Task: estimate the r2SCAN+rVV10 result for a free-standing (011) slab of monoclinic (P21/c) ZrO2 with 8 cation layers (-3% equibiaxial strain, adsorbate-free) (remark: not checked against measurements; the k-mesh can miss a band edge).
Answer: electron affinity (from the bulk band edge, mean of both faces) 3.10 eV

Task: estimate the r2SCAN+rVV10 result for a free-standing (011) film of 10 cation layers cut from polar orthorhombic (Pca21) HfO2 (polar axis c, bare) (remark: not checked against measurements; it may have no barrier to the lower form; only metastable; the k-mesh can miss a band edge).
Answer: electron affinity (from the bulk band edge, polarization's positive face) -0.04 eV and electron affinity (from the bulk band edge, polarization's negative face) 2.89 eV

Task: estimate the HSE06 on r2SCAN+rVV10 geometries result for a polar o-phase (Pca21) Hf0.5Zr0.5O2 (001) film with 6 layers of metal ions and vacuum on both sides (c-axis polarization, alternating hafnium and zirconium planes, uptake of 1 NH2⁻ per 26 Å² on the positive face and as many H⁺ on the negative face) (remark: not checked against measurements; sensitive to the arrangement of H; the k-mesh can miss a band edge).
Answer: electron affinity (from the bulk band edge, polarization's positive face) 0.50 eV and electron affinity (from the bulk band edge, polarization's negative face) 1.71 eV

Task: estimate the HSE06 on r2SCAN+rVV10 geometries result for a free-standing rutile (P42/mnm) TiO2(101) slab with 6 cation layers (before adsorption) (remark: not checked against measurements; the k-mesh can miss a band edge).
Answer: electron affinity (from the bulk band edge, mean of both faces) 4.22 eV